1. tetragonal ZrTiN2 (space group P4/mmm), (110) slab, 4.5 Å film: GGA-PBEsol work function 2.5 eV
2. B33 ZrNi (space group Cmcm), (001) surface, 6.0 Å film: r²SCAN work function 3.9 eV